DFT results

Within isotropic Eliashberg theory in r2SCAN, monoclinic Sc$_{3}$SbS$_{2}$ (C2/c, #15) is found to have an isotropic Migdal–Eliashberg critical temperature of 1.8 K.

tetragonal LuCu$_{2}$O$_{4}$ (I4$_{1}$/a, #88) was studied in r2SCAN+U, where its bulk modulus B$_{0}$ equals 182 GPa.

Within Boltzmann equation in r2SCAN+U, Ca2CrNbO6 (P21/c) is found to have a relative contribution of phonon coherences to the lattice thermal conductivity at 600 K (BTE, r2SCAN+U) of 22.34 % and a mean phonon Γ/ω at 600 K (r2SCAN+U BTE) of 3.99 %.

Within r2SCAN, orthorhombic Nb$_{5}$GaC$_{2}$ (Immm, #71) is found to have a bulk modulus B$_{0}$ of 210 GPa.

The (011) surface of Dy2Tl (Pmmn) was studied in r2SCAN, where its E$_{surf}$ equals 1.11 J m-2.

orthorhombic Mn$_{5}$Ga$_{2}$Si (Cmcm, #63) was studied in r2SCAN, where its G equals 70 GPa and its Young's modulus E equals 168 GPa.

Within r2SCAN, the (001) surface of Rh3CuAl2 (P4/mmm) is found to have an E$_{surf}$ of 2.17 J m-2.

trigonal Bi$_{4}$SiS$_{7}$ (P$\bar{3}$m1, #164) was studied in HSE06+D3, where its net magnetic moment μ equals 0.00 Bohr magnetons per atom.